DFT results

[r²SCAN ΔSCF on r²SCAN+rVV10 geometries] hydroxylated wurtzite-phase ZnO(10-10) carrying 3.0 terminal and 3.0 bridging OH with 3.0 co-adsorbed H2O per nm², O atom (in C5HF6O2; bonded to C) of reacted hexafluoroacetylacetone (enol) (split into C5HF6O2 (on Zn) and H (on O)), areal coverage of 0.75 per square nanometer (remark: its lab check passed, but had no case like this; other products may be lower): core-level O 1s binding energy (from the vacuum level of the adsorbate-free surface, calibrated to one measured line) = 536.60 eV, core-level O 1s binding-energy shift (relative to the substrate's own line) = 1.65 eV, initial-state part of the O 1s shift (relative to the substrate's own line) = 0.81 eV, final-state (screening) part of the O 1s shift (relative to the substrate's own line) = 0.84 eV
[ωB97X-D3(BJ)] intermediate in the gas-phase ligand-exchange reaction WBr5 + TiCl4 → WBr4Cl + TiBrCl3, doublet, with both the old and the new bonds: entropy at 298 K and 1 bar relative to the separated reactants = -183.3 J/(mol K), Br-Ti distance (additional bond between the two reactants) = 2.67 Å, Br-Ti Mayer bond order (additional bond between the two reactants) = 0.53, total Hirshfeld charge on the first reactant's atoms = 0.15 e, net spin population on the first reactant's atoms = 0.99